Compound & Space group & Theory & Magnetic moment [μB/atom] \\
\hline
MoCrNiRh & Pmmm & r²SCAN & 0.27 \\
Ba$_{3}$Pt$_{2}$ScO$_{9}$ & P-3m1 & r²SCAN & 0.07 \\
Nb$_{2}$Co$_{3}$Pt$_{4}$ & C2/m & r²SCAN & 0.61 \\
Y$_{2}$CoRu & Fm-3m & r²SCAN & 0.00 \\
Bi6VO12 & R-3 & r²SCAN & 0.00 \\
CsTlCuCl6 & C2 & r2SCAN+rVV10 & 0.11 \\
Sc$_{5}$Fe$_{2}$Cu & I4/mcm & r²SCAN & 0.18 \\
Mn$_{12}$P$_{5}$ & I4/m & r²SCAN & 0.27 \\